tetragonal Be12BC5 (space group P4/mmm) | r2SCAN | bulk modulus B_0 195 GPa